HLE16 run on CuBiS2 (R-3m), (11-20) surface, 4.2 Å film finished: calculated E_g (direct) = 2.532 eV [expt.: bulk CuBiS2 (Pnma): band gap 1.65 eV]
PET-OMat-S (machine-learned potential) run on FeSi2 (P4/mmm), Ti substituting for Si, 1 in 16 finished: substitution energy E_sub = 0.16 eV
HSE06+D3 run on AsSe2 (C2/m), freestanding sheet, 1 layer finished: calculated band gap E_g = 1.45 eV
r2SCAN run on stannite Cu2CdSnTe4, Te-site P, 1 in 16 finished: a = 6.187 angstrom, cell parameter along the c axis = 12.35 angstrom, average bond length at the dopant site (4 nearest neighbors) = 2.383 angstrom, lattice volume change on a per-atom basis = -2.311 %
HSE06 run on B1 yttrium nitride finished: calculated maximum bandgap in the neighbourhood of the Fermi energy = 1.096 eV, calculated energy gap between occupied and unoccupied states = 1.096 eV [expt.: band gap 1.5 eV]
PBEsol run on Y2GeSb, (001) film, about 8 Å thick (on the ordered crystal's own axes), with Sc for the outermost Y finished: work function = 3.74 eV
MS0 run on Pd5Al6 (C2/m) finished: D(E) averaged from about 0.4 eV below to about 0.4 eV above E_F = 0.300 states/eV per atom
rev-vdW-DF2 run on HfZrVSe6 (R3) finished: formation energy from the elements = -1.09 eV atom⁻¹